compound; space group; system; functional; remark; computed band gap [eV]; experiment
Pt4ZnAl3; I4/mmm; (100) surface, 10.0 Å film; sX-LDA; -; 0.00; -
Au5CuSn6; P-31m; (11-20) surface, 11.2 Å film; HSE06; -; 0.00; -
orthorhombic GaAlS3; Cmc21; -; HSE06+D3; -; 3.62; -
tetragonal ScHf4Rh5; P4/mmm; -; LDA; -; 0.00; -
rhombohedral Co2AgCu(11-20) surface; R3m; d_slab = 6.5 Å; r2SCAN; -; 0.00; -
trigonal BaIrGeO6(11-20) surface; P312; d_slab = 10.2 Å; HSE06; not the ground state; 1.33; -
monoclinic Hg2Al7InSb8Te2; Pm; -; sX-LDA; -; 1.01; -
Ga4BP4Sb; R3m; (11-20) surface, 7.6 Å film; HISS; -; 1.25; -
tetragonal Sr2Ca2SbBiO(100) surface; I4mm; d_slab = 11.9 Å; HISS+SOC; -; 0.00; -
tetragonal Zn2STe; I-42d; -; PBEsol; -; 1.44; ZnS0.5Te0.5 (alloy): band gap = 2.36 eV
rhombohedral Si4C(11-20) surface; R-3m; d_slab = 3.5 Å; r2SCAN; -; 0.00; Si0.8C0.2 (alloy, amorphous): band gap = 2.0 eV (film, plasma-deposited from SiH4 and C2H4)
monoclinic TiMo2S5Se; Cm; nanosheet, number of layers: 2; HISS; -; 0.69; -
monoclinic WMoSSe3; P21/m; nanosheet, number of layers: 4; HISS; -; 1.70; -
monoclinic SbTeSe(100) surface; C2/m; d_slab = 12.5 Å; HSE12s; -; 0.00; -
HfZr2TiSi4O16; P-4m2; -; HSE06; -; 4.20; -
MgGeAs2; I-42d; -; HSE06; -; 1.54; -